Calculated properties

PW91 run on GaAlAs2 (space group Cm), +0.8% uniaxial strain along [100] finished: directionally averaged hole effective mass (harmonic mean) = 0.157 m₀
DFT (LDA) run on ordered In₀.₄Ga₀.₄Al₀.₂N (space group R3m), +1% uniaxial strain along [11-20] (remark: doubtful) finished: directionally averaged hole effective mass (harmonic mean) = 0.647 m₀
DFT-PBE run on SnGeSi2O8 (space group P3), at 6 GPa (remark: doubtful) finished: directionally averaged hole effective mass (harmonic mean) = 1.318 m₀
DFT-PBE run on Ba₂LaNbO₆ (space group C2/m), +2% biaxial strain in the (100) plane, other dimensions held (remark: doubtful) finished: directionally averaged hole effective mass (harmonic mean) = 2.401 m₀
DFT-PBE run on ordered Ge₂.₅Sn₀.₅N₄ (space group I4̄) (remark: doubtful) finished: directionally averaged hole effective mass (harmonic mean) = 1.612 m₀
DFT-PBEsol run on cubic AlLaO₃ (remark: doubtful) finished: directionally averaged hole effective mass (harmonic mean) = 0.891 m₀
revTPSS run on γ-triphosphorus pentanitride, +1.2% biaxial strain in the (001) plane finished: directionally averaged hole effective mass (harmonic mean) = 0.996 m₀
DFT-PBEsol run on Ge5Si3 (space group R3m) finished: directionally averaged hole effective mass (harmonic mean) = 0.112 m₀
DFT-PBEsol run on LaYAl2O6 (space group P4/mmm) finished: directionally averaged hole effective mass (harmonic mean) = 0.803 m₀
DFT-r2SCAN run on YScBN3 (space group Imm2) finished: directionally averaged hole effective mass (harmonic mean) = 1.198 m₀
DFT-r2SCAN run on rock-salt sodium hydride finished: directionally averaged hole effective mass (harmonic mean) = 1.531 m₀
DFT-PBEsol run on HfZrS4, sheet finished: directionally averaged hole effective mass (harmonic mean) = 0.240 m₀
WC run on FeMg₃S₈ (space group R3̄) (remark: doubtful: the gap is so narrow that the bands may be inverted) finished: directionally averaged hole effective mass (harmonic mean) = 1.470 m₀
DFT-PBEsol run on SnWO₅ (space group Cc), -2% uniaxial strain along [010] (remark: doubtful) finished: directionally averaged hole effective mass (harmonic mean) = 5.405 m₀
LDA (VWN) run on ordered AlTe₀.₅Se₀.₅ (space group R3m) finished: directionally averaged hole effective mass (harmonic mean) = 0.297 m₀
GLLB-SC run on Pb2CdI6 (space group P3m1) finished: directionally averaged hole effective mass (harmonic mean) = 0.849 m₀
DFT-PBE run on ScCu₄In₃O₈ (space group C2/m), -1.6% biaxial strain in the (001) plane (remark: doubtful) finished: directionally averaged hole effective mass (harmonic mean) = 3.545 m₀
DFT-PBE run on Ge₂SnTiO₆ (space group P4mm) finished: directionally averaged hole effective mass (harmonic mean) = 0.765 m₀
WC run on ordered ScIn₀.₅Ga₀.₅O₃ (space group P3̄m1) finished: directionally averaged hole effective mass (harmonic mean) = 0.678 m₀
WC run on CsPbBr₂Cl (space group P4/mmm), -0.8% biaxial strain in the (100) plane finished: directionally averaged hole effective mass (harmonic mean) = 0.143 m₀, strain-induced change in total energy = 1.015 meV per atom, mean in-plane stress (negative in compression) = -0.533 GPa
SCAN run on BiFe₂AlO₆ (space group R3), -1.6% biaxial strain in the (0001) plane finished: directionally averaged hole effective mass (harmonic mean) = 1.430 m₀, maximum spin magnetic moment on a single atom = 3.971 Bohr magnetons
DFT-PBEsol run on In₅Al₂N₇ (space group C2), +1.6% biaxial strain in the (001) plane finished: directionally averaged hole effective mass (harmonic mean) = 0.170 m₀, strain-induced change in total energy = 4.632 meV per atom, mean in-plane stress (negative in compression) = 3.406 GPa
DFT-PBE run on ordered Cd₀.₆Zn₀.₄S₀.₈Se₀.₂ (space group R3m) finished: directionally averaged hole effective mass (harmonic mean) = 0.358 m₀
PBE+D3(BJ) run on GaAlP2 (space group Pmc21), +1.2% uniaxial strain along [001] finished: directionally averaged hole effective mass (harmonic mean) = 0.345 m₀